When Ni3Sn2Bi2 (Cm) is calculated with r2SCAN (remark: doubtful: it includes the strain energy of another functional's geometry), the enthalpy of formation is -0.04 eV/atom.